compound; symmetry; case; method; remark; result
clean β-Si3N4(0001) surface; -; Ta atom (bonded to 5 Cl, and to N of the surface) of intact adsorbed TaCl5, coverage = 0.67/nm2; HSE06 ΔSCF on r²SCAN+rVV10 geometries; "not checked against measurements; the surface is metastable, as it has a lower form; partly dissociated, with a bond stretched by over 18%; less sure, as electrons probably drifted into a level that the hole pulls down; less sure for a transition metal in a compound"; ΔE_B(Ta 4f7/2) relative to Ta bound to 5 Cl in TaCl5(g) -1.45 eV
Al2SiO5 (amorphous); -; reaction Al-O + HCl → Al-Cl + H-O of one molecule with one Al-O bond, single reaction site picked for a low TS: breaking bond 1.92 Å, first shell of attacked Al 5 O, first shell of leaving O 3 Al, angles to the bond at leaving atom 124° and 127°; r²SCAN+rVV10; "not checked against measurements; a learned potential made the glass; the search is unsure in glasses with a metal"; insertion energy of the intact molecule from the gas phase to a site beside the bond in the empty glass -0.65 eV
isolated slab with 6 metal-atom layers built from bulk ferroelectric Pca21 Hf0.5Zr0.5O2 in the (001) orientation; -; polar axis c, Hf and Zr in alternate planes, with 1 × (O replaced by N on the positive face and H⁺ added on the negative face) per 26 Å² cell; r²SCAN+rVV10; not checked against measurements; absolute in-plane polar displacement of the cations with respect to the anions at mid-film 0.012 Å
β-Ga2O3; C2/m; complex of a beryllium atom occupying a gallium lattice site and an oxygen vacancy (Be_Ga–V_O), charge 0, spin 1/2, on the Ga site with 4 O at a mean 1.84 Å and the O site with 3 Ga at a mean 1.91 Å, about Cs symmetry, nucleus: O with 4 Ga at 1.88 to 2.07 Å, 2.06 Å from the atom with the most spin; HSE06 hybrid DFT; this charge is never the stable one; "¹⁷O HFC principal value A_ii (lowest in magnitude) -134 MHz; ¹⁷O principal hyperfine coupling constant (middle by magnitude) -135 MHz; oxygen-17 hyperfine interaction tensor eigenvalue farthest from zero -163 MHz; core-polarization contribution to the ¹⁷O isotropic hyperfine coupling constant 4.81 MHz"